DFT results

According to r²SCAN, a selenium-on-sulfur substitution (next to 1 Cd and 3 Zn) in CdZnS₂ (P3m1, trigonal) (1/18 substitution) has a substitution energy of 0.12 eV.

At the LDA level, a (100)-oriented surface of Co₃Ni₂Si₁₀ (C2/m, monoclinic) (10.8-Å-thick slab) shows a surface energy of 2.22 J/m2.

According to GGA-PBE, the (111) surface of CeSn3 (Pm-3m) (5.4 Å film) has a mean distance to the nearest neighbour of 3.187 Å, a distance between the film's outermost nuclei of 2.728 Å and a shortest distance between two atoms of 3.151 Å.

At the GGA-PBEsol level, a (10-10)-oriented surface of AlCu (R-3m, rhombohedral) (5.6-Å-thick slab) (remark: doubtful: it includes the strain energy of another functional's geometry) shows a surface energy of 1.43 J/m2.

According to PET-OMat-S (machine-learned potential), a (11-20)-oriented surface of MnFeSe₂ (P-3m1, trigonal) (7.6-Å-thick slab) has a surface energy of 0.44 J/m2.

According to AM05, CoRu2Al3 (P-3m1) has a theoretical band gap of 0.00 eV.

At the GGA-PBE level, Al₄AsP₃ (P-43m, cubic) shows a bulk modulus of 79 GPa.

At the GGA-PBE level, a (11-20)-oriented surface of LuRuS₂ (R-3m, rhombohedral) (3.9-Å-thick slab) shows a work function of 4.02 eV.

At the GGA-PBE level, a (101)-oriented surface of LaRu₂Si₂ (I4/mmm, tetragonal) (3.9-Å-thick slab) shows a work function of 4.54 eV.

According to GGA-PBE, a neutral lithium interstitial defect in InB₂P₂As (I-4m2, tetragonal) (30-site supercell, all Δμ = 0 relative to the elemental phases) (remark: doubtful: it includes the strain energy of another functional's geometry) has a formation energy of 1.34 eV.

According to GGA-PBE, the (11-20) surface of CdGeN2 (R3m) (10.0 Å film) has an ionization potential of 5.09 eV.

According to SCAN, a neutral oxygen vacancy in Ba₂ZrTiO₆ (Fm-3m, cubic) (30-atom supercell) (remark: doubtful: the moment doesn't fit the electron count, so bands are partly filled on this k-mesh) has a net spin moment of the cell of 1.607 μB and a largest spin moment on one atom of 0.410 μB.

According to SevenNet-0 (machine-learned potential), a (001)-oriented surface of FeB-type ZrSi (7.9-Å-thick slab) has a surface energy of 2.13 J/m2.

According to B3LYP, a neutral oxygen vacancy in MgZnO₂ (R-3m, rhombohedral) (28-atom supercell) has a theoretical widest gap near the Fermi level of 4.094 eV and a theoretical gap between filled and empty levels of 4.094 eV. When Mg0.5Zn0.5O (alloy) is measured, the band gap is 4.5 eV (film).

According to r²SCAN, Cs₂Y₂Hg₂SeS₅ (Amm2, orthorhombic) has a mean distance from S to its 3 nearest neighbours of 2.697 Å.

At the LDA level, the (10-10) surface of MgAg (R-3m) (3.4 Å film) (remark: doubtful) shows a density of states within about 0.2 eV of the Fermi level of 0.359 states/eV per atom.

At the r²SCAN level, a cadmium-on-gallium substitution in Cu₂GaAlO₄ (P-3m1, trigonal) (1/4 substitution) shows a net spin moment of the cell of 1 μB and a largest spin moment on one atom of 0.109 μB.

According to MACE-MPA-0 (machine-learned potential), a neutral native carbon interstitial in TiNbCN (R3m, rhombohedral) (28-site supercell, all Δμ = 0 relative to the elemental phases) has a formation energy of 4.52 eV.

According to GGA-PBEsol, a copper-on-zinc substitution (6-fold site) in Zn₂Mn₃O₈ (P6₃mc, hexagonal) (1/4 substitution) has a lattice constant a of 5.714 Å, a lattice constant c of 9.193 Å, a mean distance from the doped site to its 6 nearest neighbours of 2.061 Å and a change in volume per atom of -0.771 %.

At the HSE06 level, a neutral tellurium antisite on the tungsten site in a sheet of WTe₂ (36-atom supercell) (remark: doubtful) shows a theoretical widest gap near the Fermi level of 0.466 eV.

At the WC level, the (001) surface of CoNiSi4 (C2/m) (12.8 Å film) shows a work function of 4.89 eV.

At the LDA level, a neutral native nitrogen interstitial in GeSiN₂O (Cc, monoclinic) (30-atom supercell) shows a largest shift of a host atom of 1.454 Å.

At the PET-OMat-S (machine-learned potential) level, InGaAlAs₃ (Imm2, orthorhombic) shows a volume of 25.5 Å³/atom.

At the WC level, a nitrogen-on-oxygen substitution (site 4 of 4) in MgTa₂O₆ (Pmn2₁, orthorhombic) (1/24 substitution) shows a net spin moment of the cell of 1 μB and a largest spin moment on one atom of 0.723 μB.